Computed values

Compound; Symmetry; Case; Functional; Field gradient Vzz at Cl [10²¹ V/m²]; Asymmetry η of the gradient at Cl; Quadrupole coupling of ³⁵Cl [MHz]; Quadrupole resonance frequency of ³⁵Cl [MHz]
triclinic C5H3N2Cl5; #1; element: Cl; r2SCAN+D4; 60.14; 0.01; 118.81; 59.40